compound, space group, theory, result, experiment
CeMgOs2B8, Amm2, r²SCAN, density 8.68 g/cm3; energy relative to the most stable decomposition products 52 meV per atom; atomisation energy per atom 6.33 eV per atom; DOS at E_F 0.17 per eV per atom, -
LaH3, Fm-3m, r²SCAN, density 5.45 g/cm3; energy relative to the most stable decomposition products -29 meV per atom; atomisation energy per atom 3.41 eV per atom, "density 5.36 g/cm³ (cubic, 298 K)"
Fe4BeP, P-3m1, r²SCAN, density 6.69 g/cm3; energy relative to the most stable decomposition products 152 meV per atom; atomisation energy per atom 4.39 eV per atom; DOS at E_F 0.49 per eV per atom, -
zircon-type scandium vanadate, -, GGA-PBE, density 3.69 g/cm3; energy relative to the most stable decomposition products -66 meV per atom; atomisation energy per atom 6.55 eV per atom, density 3600 kg/m³